## Fe4Co3Ni [#47]
EAM (force field) results
softest optical mode frequency at q = 0 (negative if unstable): 53.60 cm-1

## Cs2NiRhS4 [#13], -1% [010] uniaxial strain
DFT (PBEsol) results
D(E) averaged from about 0.4 eV below to about 0.4 eV above EF: 0.412 states/eV per atom
spin polarization near the Fermi level: 42.12 %
maximum atom-resolved spin moment: 0.589 μB
energy relative to the unstrained structure: 0.676 meV/atom
uniaxial tensile stress (negative in compression): -0.943 GPa

## MgCd4S3Se2 [#12]
DFT (PBEsol) results
cell volume per atom: 20.4 Å³/atom

## CoPt2Ni8 [C2/m], -1% biaxial strain in the (010) plane
PBEsol+SOC results
net spin moment: 0.66 Bohr magnetons per atom

## NaAlW2O8 [P-3m1]
DFT (PBEsol) results
median energy of optical transitions: 7.920 eV

## RbBiSTe [#160]
DFT (PBEsol) results
remark: without LO-TO splitting
highest-frequency Γ mode without LO–TO splitting: 205 cm-1

## C18H4Cl4N4S4 [#2], at 1.5 gigapascals
HSE06+D3 results
computed band gap: 1.84 eV

## Cu2Al3 [#164]
PET-OMAD-S (machine-learned potential) results
cell volume per atom: 14.5 Å³/atom

## NiRh2Cu5 [#47]
SG4 results
cell volume per atom: 11.9 Å³/atom

## Hf5ZrS3 [#146]
DFT (PBEsol) results
cell volume per atom: 18.9 Å³/atom

## TiReFe4 [#216], in the TiMnFe4 lattice
r2SCAN meta-GGA results
⟨dNN⟩: 2.528 angstrom
mean distance between the rhenium site and the 16 closest atoms: 2.836 angstrom

## Fe6GaSi [#187]
MS2 results
net spin moment: 1.60 Bohr magnetons per atom